Simulation summary

(001)-oriented polar orthorhombic Hf0.5Zr0.5O2 (space group Pca2_1) between short-circuited (0001)-oriented zirconium electrodes, 8 cation planes thick, ordered alloy, hcp Zr strained to fit the film, abrupt single-domain model, polarization counted from cubic fluorite, polarized from bottom to top, with one O moved from the film's outermost layer into the electrode at the bottom interface, one per 79 Å², neutral cell
functional: LDA on r2SCAN+rVV10 geometries
remark: the same calculation in r2SCAN+rVV10 missed its lab check; the electrode is strained by up to 6.6%; an electrode reconstructed
ΔE for O transfer (film → electrode): -0.28 eV

zero-bias junction of FE Hf0.5Zr0.5O2(001) (Pca2_1) with V-terminated VN(111) on both sides, 8 cation planes thick, ordered alloy, rock-salt VN strained to fit the film, abrupt single-domain model, polarization counted from cubic fluorite, polarized from bottom to top, with one O moved from the film's outermost layer into the electrode at the top interface, one per 79 Å², neutral cell
functional: RPBE on r2SCAN+rVV10 geometries
remark: the same calculation in r2SCAN+rVV10 missed its lab check; an electrode reconstructed; the vacancy moved or changed its form; the defect may be spread over several sites; includes a change in the film far from the defect
ΔE for O transfer (film → electrode): 1.54 eV